compound; symmetry; case; functional; remark; result
Sr2Au6Ge3; R-3c; (10-10) surface; r2SCAN; perhaps lowered by a distortion; surface energy γ 0.55 J/m2
Sr2Pb2CuFeO6; Pnc2; -; r2SCAN+U; -; calculated E_gap 1.52 eV
Ge1 P4 Sn1 Zn2; No. 82; -; HSE06; -; "a-axis lattice thermal conductivity at 300 K (BTE, HSE06) 33.08 W/(m K); κph,b (300 K, HSE06 BTE) 33.08 W/(m K); c-axis lattice thermal conductivity at 300 K from the Boltzmann transport equation with HSE06 32.85 W/(m K); phonon mean-free-path at a normalised accumulated thermal conductivity of 0.5 at 300 K (Peierls–Boltzmann equation, HSE06) 455.9 nm; average isotopically pure lattice thermal conductivity at 300 K (BTE, HSE06) 35.74 W/(m K); relative contribution of four-phonon processes to the scattering of heat-carrying modes at 300 K, from the Boltzmann transport equation with HSE06 9.3 %"
N2 Nb1 O2 Ta1; No. 4; -; r2SCAN; -; "ε_inf 8.65; minimum optical phonon frequency at q = 0 140 cm⁻¹; frequency of the highest optical mode at the Γ point (LO–TO splitting included) 830 cm⁻¹; mean infrared-active phonon frequency 352 cm⁻¹"